DFT results

Within DFT-PBEsol, VNbB₂ (#38) is found to have a volume of 10 Å³/atom. Within MACE-MPA-0 (machine-learned potential), Ta₂CuSb₃ (#115) is found to have an elastic constant C44 of 78.96 GPa, a Poisson's ratio (Hill average) of 0.288, a longitudinal speed of sound in a polycrystal of 4.655 km/s, a transverse speed of sound in a polycrystal of 2.541 km/s and an elastic Debye temperature of 312.7 K. Within HSE06+D3, C₄H₁₀ (#14) (under 2 GPa) is found to have a volume of 7 Å³/atom. AlGaNP (#31) was studied in DFT (LDA), where its calculated band gap equals 0.0 eV. NiFe₃Co₄ (#115) was studied in MS-PBEl, where its density of states within about 0.2 eV of the Fermi level equals 0.596 states/eV per atom, its spin polarisation near the Fermi level equals -51.67 % and its largest spin moment on one atom equals 2.750 μB. ordered Ir₂Si₀.₅Ge₀.₅ (#31) was studied in DFT-PBEsol, where its volume equals 14 Å³/atom. Cs4Li3AgTi2Te8 (C2) (+1% biaxial strain in the (001) plane) was studied in DFT-HSE06, where its calculated band gap equals 2.1 eV. Within DFT-HSE06, NiPd₂ (#164) is found to have a calculated band gap of 0.0 eV. Within rev-vdW-DF2, Pt₃Nb₂S₄Se₆ (#156) is found to have a density of 7.303 g/cm³, a mean distance to the nearest neighbour of 2.507 Å, a lattice constant a of 3.595 Å, a lattice constant c of 27.89 Å and a mean distance from the Nb site to its 6 nearest neighbours of 2.554 Å. Within DFT-r2SCAN, VRuGa (P63/mmc) (on the lattice of VNiGa) is found to have an elastic constant C33 of 479.7 GPa, an elastic constant C44 of 29.92 GPa, a Poisson's ratio (Hill average) of 0.389, a longitudinal speed of sound in a polycrystal of 6.435 km/s, a transverse speed of sound in a polycrystal of 2.743 km/s and an elastic Debye temperature of 397.8 K. Au₃CoTi₄ (#123) was studied in DFT-PBEsol, where its volume equals 15 Å³/atom. Au₇Ni (#139) was studied in SevenNet-0 (machine-learned potential) (remark: doubtful), where its shear modulus (Hill average) equals 7.66 GPa, its Young's modulus (Hill average) equals 22.56 GPa, its highest zone-centre vibration of the computed cell equals 133.2 cm⁻¹, its Poisson's ratio (Hill average) equals 0.471, its longitudinal speed of sound in a polycrystal equals 2.863 km/s and its transverse speed of sound in a polycrystal equals 0.666 km/s. Within PET-OMAD-S (machine-learned potential), RbKHgSb (P63mc) is found to have an energy of formation of -0.3 eV/atom. Within SevenNet-0 (machine-learned potential), NaClF₆ (#166) is found to have an energy of formation of -1.1 eV/atom. Within DFT-HSE06, BaZnO2 (P3121) is found to have a calculated band gap of 4.0 eV. Within PBEsol+DMFT, RuPrBa₂O₆ (#123) (under uniaxial strain of +3% in the [100] direction) is found to have a largest lasting moment of a d shell in the paramagnet of 2.216 μB and a largest instantaneous moment of a d shell of 2.561 μB. PdRu₉Fe₂ (#123) was studied in DFT-PBEsol, where its volume equals 13 Å³/atom. Within DFT-HSE06, Ga₅RuU (#123) (remark: not the ground state; doubtful) is found to have a largest spin moment on one atom of 2.087 μB. Within rVV10, ordered Sn₀.₅Ge₀.₅Se (#123) is found to have a volume of 26 Å³/atom. Within PET-OMat-S (machine-learned potential), NiHg3 (Pm-3m) is found to have a volume of 20 Å³/atom. Within DFT-PBEsol, Fe₃Mo (#59) is found to have a density of 9.745 g/cm³, a mean distance to the nearest neighbour of 2.450 Å, a lattice constant a of 4.044 Å, a lattice constant b of 5.027 Å, a lattice constant c of 4.417 Å and a mean distance from the Fe site to its 12 nearest neighbours of 2.510 Å. Zn₃Rh₁₂Cr (#123) was studied in DFT-r2SCAN, where its density of states within about 0.4 eV of the Fermi level equals 0.988 states/eV per atom, its spin polarisation near the Fermi level equals 9.81 % and its largest spin moment on one atom equals 2.427 μB. ScB₃N₄ (#8) was studied in PET-OMat-S (machine-learned potential), where its energy of formation equals -1.0 eV/atom. Within DFT (LDA), Al₂MgSe₂S₂ (#5) is found to have a calculated smallest direct gap of 2.515 eV.